Computed values

We ran r2SCAN on Ir3O5 in #6 and found that its calculated band gap is 0.0 eV.
When Hf2TcPd in Fm-3m is calculated with r2SCAN, the shear elastic modulus is 66 GPa and the tensile modulus is 177 GPa.